{"formula": "RuCsO₃F₃", "sg": "R3", "xc": "r²SCAN+rVV10", "formation energy per atom [eV/atom]": -1.61}
{"formula": "ULuBa₂O₆", "sg": "P2₁/c", "xc": "DFT-PBE", "volumetric mass density [g cm⁻³]": 7.93, "formation energy ΔE_cp relative to the most competing phases [meV/atom]": -75, "crystal binding energy relative to isolated atoms [eV/atom]": 6.55}
{"formula": "Li3Sr3Fe4N6", "sg": "P1", "xc": "DFT-PBE", "formation energy per atom [eV/atom]": -0.50}
{"formula": "BeLi₉Ge₂", "sg": "P6/mmm", "xc": "DFT-r2SCAN", "total magnetic moment per atom [μ_B/atom]": 0.00}
{"formula": "Ta₂Gd₃N₆", "sg": "I4/mmm", "xc": "DFT-r2SCAN", "volumetric mass density [g cm⁻³]": 9.90, "crystal binding energy relative to isolated atoms [eV/atom]": 6.73, "density of states at the Fermi level [per eV per atom]": 0.12}
{"formula": "NiKCsP₂", "sg": "Cmcm", "xc": "DFT-HSE06", "calculated minimum direct energy gap [eV]": 1.99}
{"formula": "HgCu₂Se₂", "sg": "P2₁/c", "xc": "DFT-r2SCAN", "calculated minimum direct energy gap [eV]": 0.62}
{"formula": "SrOHF", "sg": "Cm", "xc": "r²SCAN+rVV10", "formation energy ΔE_cp relative to the most competing phases [meV/atom]": 38}
{"formula": "Mn3O4", "sg": "I41/a", "xc": "r²SCAN+U", "maximum magnetic moment on an individual atom [μB]": 4.05, "net magnetization [T]": 0.45, "ferromagnetic stabilization energy relative to the lowest competing magnetic order [meV per magnetic atom]": -13, "measured": "Mn3O4 (body-centred tetragonal, I41/amd): saturation magnetisation = 0.274 T (0 K); Mn3O4 (hausmannite, I41/amd): ordered moment = 3.25 μB (for Mn, 4.7 K, octahedral B' site)"}
{"formula": "BaPbTi2O6", "sg": "P4mm", "xc": "DFT-r2SCAN", "shear modulus of elasticity [GPa]": 55, "elastic modulus [GPa]": 137}
{"formula": "PbAgTeF", "sg": "P4/nmm", "xc": "r²SCAN+rVV10", "formation energy per atom [eV/atom]": -1.11}
{"formula": "ZrC", "sg": "P6₃/mmc", "xc": "DFT-PBE", "shear modulus of elasticity [GPa]": 133, "elastic modulus [GPa]": 333, "measured": "ZrC (Fm-3m): Young's modulus = 388 GPa (polycrystal, 298 K); ZrC (cubic, Fm-3m): shear modulus = 170 GPa (polycrystal, 293 K)"}